- Si, Ti(i) center, charge 0, spin 1, about C3v symmetry, nucleus: Si with 4 Si at 2.35 to 2.36 Å, 4.52 Å from the atom with the most spin, mean of 3 alike: HSE06 (remark: the ground state is unsure; the isotropic part lacks core polarization) weakest principal silicon-29 hyperfine coupling 10.5 MHz, ²⁹Si hyperfine parameter A_2 (principal values ordered by magnitude) 10.8 MHz, ²⁹Si A-tensor eigenvalue of greatest magnitude 11.1 MHz
- 3C-SiC, vanadium on the silicon site, 3C polytype, charge -1, spin 1, about Td symmetry, nucleus: Si with 4 C at 1.89 Å, 5.34 Å from the atom with the most spin, mean of 12 alike: HSE06 (remark: the isotropic part lacks core polarization) weakest principal silicon-29 hyperfine coupling -0.39 MHz, ²⁹Si hyperfine parameter A_2 (principal values ordered by magnitude) -0.40 MHz, ²⁹Si A-tensor eigenvalue of greatest magnitude -0.67 MHz